Simulation summary

When PdRuSi₂ (Pmma, orthorhombic) is calculated with DFT-PBEsol, the net spin moment is 0.00 μ_B/atom. We ran DFT (r2SCAN) on As₂MgZn (Pca2₁, orthorhombic) and found that its net spin moment is 0.00 μ_B/atom. We ran revTPSS on B₂CoGeMn₄ (I4/mcm, tetragonal) and found that its net spin moment is 1.30 μ_B/atom. When AlGe₈ (R3̄m, rhombohedral) is calculated with DFT (r2SCAN), the net spin moment is 0.00 μ_B/atom. We ran HSEsol on IKMg₁₆Te₃₁Zn₁₅ (Cm, monoclinic) and found that its net spin moment is 0.00 μ_B/atom. We ran r²SCAN+rVV10 on Cl₁₆InK₁₅O₈Rb₁₆ (Cm, monoclinic) and found that its net spin moment is 0.00 μ_B/atom. When NdTaO₄ (neodymium tantalate) (I4₁/a, tetragonal) is calculated with DFT (r2SCAN) (remark: 4f moments left out), the net spin moment is 0.00 μ_B/atom. When B₂O₇Zn₄ (F4₁32, cubic) is calculated with DFT (r2SCAN), the net spin moment is 0.00 μ_B/atom.